{"compound": "the aqueous conversion of [Si(C3H2O4)2(OH)(H2O)]⁻ (octahedral, singlet, ligand bound by 4 carboxyl O) to [Si(C3H2O4)(C3H3O4)(OH)2]⁻ (trigonal bipyramidal, singlet, ligand bound by 3 carboxyl O, protonated at carboxyl O)", "system": "balanced by liquid water; ligand, in any protonation state: malonate", "method": "ωB97M-V/SMD//B3LYP-D4 with 12 explicit outer waters and a learned potential's vibrations", "remark": "not checked against measurements; unsure by about 10 kJ/mol", "standard free energy change ΔG° at 25 °C [kJ/mol]": 32.0}
{"compound": "4H-SiC", "space_group": "P63mc", "system": "O on C's site next to a vacancy of C, in its lowest form at each charge", "method": "HSE06", "remark": "not checked against measurements", "relaxation volume ΔV_rel of the 0 charge state [Å3]": -1.7, "slope of the defect formation energy versus biaxial strain in the (001) plane (tensile positive) for charge state 0 [meV/%]": 248, "strain derivative of the defect formation energy for uniaxial stress along [100] (tensile strain positive), charge state 0, minimum over defect orientations [meV/%]": -69, "dE_f/dε for uniaxial stress ∥ [100] (ε > 0 in tension, q = 0, max. over orientations) [meV/%]": 182}
{"compound": "alpha-quartz SiO2", "space_group": "P3221", "system": "Ir on Si's site", "method": "HSE06", "remark": "a further charge may be stable", "minimum stable charge q_min [e]": -4}
{"compound": "amorphous Si3N4 with 4.3 NH2 and 4.3 NH per nm², carrying the product of N-H* + Ru(C6H6)(chd) → N-Ru(C6H6)(chd·H)*", "system": "reaction Ru(C6H6)(chd·H)* + H2 → RuH(C6H6)* + chd·H2, A = 1.16 nm² per cell", "method": "r²SCAN+rVV10", "remark": "not checked against measurements; its edge-sharing tetrahedra may be unusually reactive; one patch of a glass that a learned potential made; other bonds change too; the precursor's own reaction is doubtful; the slab has a lower form", "ΔE, separated reactants → adsorbed products [eV]": -0.47, "reaction energy from the separated reactants to the separated products [eV]": 1.66, "energy required to desorb the gaseous product [eV]": 2.12}
{"compound": "B1 lanthanum antimonide", "system": "r2SCAN lattice parameters and atomic positions", "method": "r²SCAN + Boltzmann transport with a constant relaxation time", "remark": "this method missed its lab check on Hall coefficients for a constant mean free path; without dispersion, so weakly bound layers or chains may lie too far apart; its Fermi surface is small, so slight doping could change this greatly", "low-field ordinary Hall constant at 295 K (positive if hole-like) [×10⁻¹⁰ m³/C]": -227}
{"compound": "attack of HF(aq) that breaks the Si–N bond of Si(NH2)2F-NHSiH3 (a cluster representing silicon nitride)", "system": "extra explicit waters: 3, etchant: 1 M, mechanism: associative", "method": "ωB97M-V/SMD//B3LYP-D4", "remark": "this method missed its lab check", "electronic energy of INT3 (adduct) relative to the separated reactants [kJ/mol]": -160.0, "relative electronic energy of the H-transfer transition state TS4 (separated reactants as zero) [kJ/mol]": -118.9, "electronic energy of INT4 (adduct) relative to the separated reactants [kJ/mol]": -121.0, "electronic energy of the fifth transition state relative to the separated reactants (H transfer) [kJ/mol]": -105.6, "electronic energy of INT5 (adduct) relative to the isolated reactants [kJ/mol]": -126.8, "electronic energy of the sixth transition state relative to the separated reactants (Si-N breaks) [kJ/mol]": -104.3}
{"compound": "Si(111), with one Cl on each top Si atom", "system": "etch step (*Si)3SiCl + Cl2(g) → (*Si)2SiCl2 + *SiCl (Cl2 breaking the Si-Si back bond), 1.15 nm² cell", "method": "rev-vdW-DF2//r²SCAN+rVV10", "remark": "not checked against measurements; a ligand bridges two atoms, which the equation doesn't show", "energy change from the separated reactants to the product [eV]": 1.03}
{"compound": "gaseous WO(OH)2⁻", "system": "anion of: dihydroxooxotungsten", "method": "ωB97M-V//ωB97X-D3(BJ)", "spin multiplicity of the lowest electronic state": 2}
{"compound": "gaseous isopropoxodimethylindium (InMe2(OiPr))", "system": "In atom (bonded to O and 2 C), single molecule in vacuum", "method": "r²SCAN ΔSCF on r²SCAN+rVV10 geometries", "remark": "its lab check passed, but lacked some of these elements", "In 3d5/2 core-level shift vs. In bonded to 3 C in gas-phase TMIn [eV]": 0.22, "initial-state part of the In 3d5/2 shift (relative to In bonded to 3 C in gaseous InMe3) [eV]": 0.26, "final-state (screening) part of the In 3d5/2 shift (relative to In bonded to 3 C in gaseous InMe3) [eV]": -0.04}
{"compound": "gas-phase dissociative ionization e⁻ + HCOOMe → OCH3⁺ (rearranged) + HCO + 2 e⁻", "system": "parent molecule: methyl formate", "method": "r²SCAN-D4//ωB97X-D3(BJ)", "thermodynamic threshold energy at 0 K [eV]": 11.49}
{"compound": "gaseous Zn(OH)", "method": "ωB97M-V//PBE0-D3(BJ)", "ground-state spin multiplicity, M = 2S + 1": 2}
{"compound": "gaseous Si(NMe2)3(NEtMe)", "system": "name: tris(dimethylamino)(ethylmethylamino)silane", "method": "binary-encounter-Bethe (BEB) theory on Hartree-Fock orbitals with an ωB97M-V threshold", "remark": "not checked against measurements", "total electron impact ionisation cross-section at 50 eV [Å²]": 33.5, "total electron impact ionisation cross-section at 70 eV [Å²]": 35.9, "total electron impact ionisation cross-section at 100 eV [Å²]": 35.2, "total electron impact ionisation cross-section at 200 eV [Å²]": 28.1, "total electron impact ionisation cross-section at 500 eV [Å²]": 16.5, "total electron impact ionisation cross-section at 1000 eV [Å²]": 10.0}
{"compound": "wurtzite zinc oxide", "system": "Mg–vacancy defect pair (MgZn–VZn), charge 0, spin 1, about C1 symmetry, nucleus: Zn with 4 O at 1.94 to 2.00 Å, 3.97 Å from the atom with the most spin", "method": "DD-PBE0 on HSE06 geometries", "quadrupole coupling constant of ⁶⁷Zn [MHz]": 16.6, "local spin population from Voronoi analysis [electrons]": 0.006}
{"compound": "LaRhAs", "space_group": "I4_1md", "system": "r2SCAN lattice parameters and atomic positions", "method": "r²SCAN + Boltzmann transport with a constant relaxation time", "remark": "this method missed its lab check on Hall coefficients for a constant mean free path; a component's sign depends on the scattering that is assumed", "low-field ordinary Hall constant at 295 K for a field applied along the a direction (positive if hole-like) [×10⁻¹⁰ m³/C]": 3.72, "weak-field ordinary Hall constant at 295 K for a c-axis field (positive if hole-like) [×10⁻¹⁰ m³/C]": -0.837, "direction-averaged ordinary low-field Hall coefficient R_H at 295 K (negative for electrons) [×10⁻¹⁰ m³/C]": 2.20}
{"compound": "reaction of aqueous B(OH)3 with C3H4O4 to form B(C3H3O4)(OH)2(H2O)", "system": "ligand, in any protonation state: malonate", "method": "LC-ωPBE-D3(BJ)/SMD//B3LYP-D4 with no outer waters", "remark": "not checked against measurements, and ωB97M-V/SMD's mean absolute error on binding constants is 8.1 log units", "common logarithm of the reaction equilibrium constant at 25 °C": -8.6}
{"compound": "Σ3 (22-1)//(001) asymmetric [1-10] tilt boundary of a rock-salt TaC bicrystal", "method": "RPBE", "remark": "not checked against measurements; may not be converged", "W_sep [J m-2]": 2.77}
{"compound": "HfO2/In-terminated InP(001)", "system": "Hf atom (bonded to 7 O at 2.05 to 2.23 Å; 1.8 Å into the amorphous HfO2 from the interface) in a stack", "method": "HSE06 ΔSCF", "remark": "atoms' shifts narrowly missed their lab check; one small model of the interface; the frozen core made Hf's shifts 21% too large in test molecules", "Hf 4f binding energy shift relative to the average inside the amorphous HfO2 [eV]": -0.27}
{"compound": "Ir interstitial in hydrogenated amorphous silicon carbonitride (a-SiCN:H, 39 at.% H)", "system": "charge state 0, ground-state site in each structural model, averaged over models", "method": "r2SCAN", "remark": "the glass is a bond-switching model", "Bader charge on the Ir atom [e]": -0.71, "total magnetization [μ_B]": 1}
{"compound": "atomic B adsorbed on Ni-terminated δ-Ni2Si(100) (axes b < a < c)", "method": "optB88-vdW//rev-vdW-DF2", "remark": "the same calculation in rev-vdW-DF2 missed its lab check", "energy of formation from BH3(g) and H2(g) [eV]": -0.31}
{"compound": "wurtzite AlN with 8.33% B on the cation sublattice, the B atoms occupying only every other basal plane", "system": "no applied stress or strain, modeled with an Al44B4N48 cell", "method": "PBEsol", "remark": "the same calculation in r2SCAN+rVV10 missed its lab check", "high-frequency dielectric constant perpendicular to the c axis": 4.62, "ε_∞,∥": 4.84}
{"compound": "Cu solute atom in the Σ9 (221)/[1-10] symmetric tilt GB of face-centred cubic Al", "system": "one solute per 0.96 nm² of boundary area", "method": "PBEsol", "remark": "only its sign in r2SCAN was checked against measurements", "Δ(2γ_int) per solute atom in the Rice-Wang model, solute at its most stable site on either fracture surface (negative = embrittling) [eV]": 0.29}
{"compound": "SrIrO3/t-KNbO3 (P4mm)/SrIrO3 (001) junction with IrO2-terminated electrodes at zero bias (short circuit)", "system": "17 cation planes thick, ending in KO, cubic perovskite SrIrO3 strained to fit the film, abrupt single-domain model, at the interface that the polarization points toward", "method": "r²SCAN+rVV10", "remark": "not checked against measurements", "d(outermost film cations–first electrode plane) [Å]": 2.02, "buckling of the interfacial electrode plane [Å]": 0.25, "Bader charge summed over the near half of the electrode, per interface area [e/nm²]": 0.10, "average net charge on the film's outermost oxygen atoms from Bader analysis [e]": -1.09, "maximum O–cation rumpling at the film's termination (positive for O outward) [Å]": -0.12}
{"compound": "same-plane selenium divacancy in freestanding single-layer GeSe with the puckered structure", "method": "HSE06", "remark": "the same atoms are lower as another defect; not checked against measurements", "complex binding energy for neutral defects (positive means attraction) [eV]": 0.69}
{"compound": "adsorbed HCOOH on a bare β-Mo2N (001) surface", "system": "molecular adsorbate, areal density 0.69 nm⁻²", "method": "rev-vdW-DF2", "remark": "the surface is metastable, as it has a lower form", "shortest C_ads–Mo_surf bond distance [Å]": 2.26}
{"compound": "the reactant complex of the gas-phase oxidative addition Rh(C2H4)(acac) + H2O → RhH(C2H4)(acac)(OH)", "system": "singlet; acac: acetylacetonate", "method": "PW6B95-D3(BJ)//ωB97X-D3(BJ)", "remark": "not checked against measurements", "H_rel (298 K, separated reactants as zero) [kJ/mol]": -87.1}
{"compound": "the aqueous cleavage of the Si-N bond of Si(NH2)2F-NHSiH3 (a cluster model of silicon nitride) by water (helped by ethylenediamine)", "system": "3 further explicit waters, etchant at 1 mol/L, associative path", "method": "LC-ωPBE-D3(BJ)/SMD//B3LYP-D4", "remark": "this method missed its lab check", "relative Gibbs energy of the pre-reactive complex (25 °C, separated reactants as zero) [kJ/mol]": 22.0, "ΔG_TS1 relative to the sum of the isolated reactants (Si–O bond making, T = 25 °C) [kJ/mol]": 48.7, "G_rel of the 1st intermediate (adduct, T = 25 °C, referenced to separated reactants) [kJ/mol]": 29.0, "Gibbs free energy of the second transition state (H transfer) relative to the separated reactants at 25 °C [kJ/mol]": 33.1, "Gibbs energy ΔG of the 2nd intermediate (addition complex) relative to the infinitely separated reactants at 25 °C [kJ/mol]": 11.2, "Gibbs free energy of TS3 (H transfer) relative to the separated reactants at 25 °C [kJ/mol]": 25.7}
{"compound": "clean (110) facet of Mo", "system": "Mo(CO)6 adsorbed on a full inhibitor layer of butylphosphonic acid (bound by BuPO3H2 → PC4H10O3* + ½ H2; 5.9 per nm²), A = 1.54 nm² per cell", "method": "transition-state theory on optB88-vdW//r²SCAN+rVV10", "remark": "not checked against measurements; its electronic state is in doubt; with estimated vibrations", "150 °C rate constant for desorption as the intact molecule, as log10(k/s⁻¹)": 12.2}
{"compound": "wurtzite AlN alloyed with Y at 25% of cation sites, with Y filling contiguous (0001) planes in turn", "system": "no applied stress or strain, modeled with an Al36Y12N48 cell", "method": "r²SCAN+rVV10", "effective coordination number around Y": 3.7, "mean interatomic distance from Y to its bonded neighbors [Å]": 2.144, "effective coordination number around Al": 4.0, "mean interatomic distance from Al to its bonded neighbors [Å]": 1.931, "effective coordination number around N": 3.7, "mean interatomic distance from N to its bonded neighbors [Å]": 1.964}
{"compound": "F-doped anatase TiO2 with 4 F substituting for O and 1 titanium vacancy per 16 formula units", "system": "most stable ordering identified (C2), optimized at zero stress, undistorted anatase axes labeled so that a ≤ b, single-domain state at 0 K and fixed strain", "method": "PBEsol", "remark": "the same calculation in r2SCAN+rVV10 missed its lab check", "isotropic average of the static dielectric tensor": 50.2, "static relative permittivity along the a axis": 62.6, "zero-frequency dielectric constant for E ∥ b": 62.6, "static k value in the c direction": 25.5}
{"compound": "fcc Cu(111) / bcc W(110) junction", "system": "listed bottom to top, common cell with 10:8 surface unit cells, peak strain 1.2%, successive crystals' close-packed directions rotated 6°", "method": "r²SCAN + Landauer transport", "remark": "this method missed its lab check; an idealized interface", "specific resistance [fΩ m²]": 2.85, "mean electron reflectance for upward incidence from the lower Cu [%]": 77.0, "average electron reflection coefficient, incident from the top W [%]": 68.9, "conductance per area from the Landauer formula [×10¹⁵ S/m²]": 0.2556}
{"compound": "amorphous phosphosilicate with a 1:8 phosphorus-to-silicon atom ratio (represented by Si32P4O74)", "system": "reaction P=O + HF → P(F)-OH of one molecule with one P=O bond, representative site with d(P=O) = 1.45 Å, nearest-neighbour O at 1.45, 1.55, 1.55 and 1.59 Å from the attacked P, =O atom bound to 1 P", "method": "r²SCAN on r²SCAN+rVV10 geometries", "remark": "barely checked against measurements; the glass is a bond-switching model; probably about 0.2 eV too low, to judge by coupled cluster on molecules", "E_TS (vs. free gas + empty glass) [eV]": 0.67, "E_act with respect to the molecule's most favorable state next to the bond [eV]": 1.27}
{"compound": "bare (-111) surface of monoclinic HfO2", "system": "C atom (bonded to 3 H and C) of intact adsorbed acetic acid, surface concentration Γ = 0.76 nm⁻²", "method": "HSE06 ΔSCF on r²SCAN+rVV10 geometries", "remark": "its lab check passed, but had no case like this; at best metastable, as a reacted form is lower", "carbon 1s ionisation energy referred to the adsorbate-free surface's vacuum level after calibration against a single measured line [eV]": 290.11}